r2SCAN+rVV10 gives Mo_2 on O-terminated TiN(111), O filling every site of the next N layer (lowest heaped or upright form) (remark: an idealized termination) a shortest Mo-Mo distance within the cluster of 1.99 Å, a shortest distance to a surface O atom of 2.23 Å, a net Bader charge on the cluster of 1.03 e, a net Hirshfeld spin moment on the cluster of 1.6 μB and an adhesion energy against the free cluster frozen in this shape (positive if bound) of 2.37 eV. r2SCAN+rVV10 gives a 2-atom Mo cluster on hydroxylated monoclinic HfO2(-111), with 2.3 terminal OH and 2.3 bridging OH per nm² (lowest flat-lying form) a shortest Mo-Mo distance within the cluster of 2.01 Å, a shortest distance to a surface O atom of 2.12 Å, a net Bader charge on the cluster of 0.34 e, a net Hirshfeld spin moment on the cluster of 0.0 μB and an adhesion energy against the free cluster frozen in this shape (positive if bound) of 2.45 eV. r2SCAN+rVV10 predicts that Mo_3 cluster on the clean W-terminated WC(0001) surface (lowest flat-lying form) has a shortest Mo-Mo distance within the cluster of 2.40 Å, a shortest distance to a surface W atom of 2.51 Å, a net Bader charge on the cluster of -0.23 e, a net Hirshfeld spin moment on the cluster of 0.6 μB and an adhesion energy against the free cluster frozen in this shape (positive if bound) of 10.77 eV.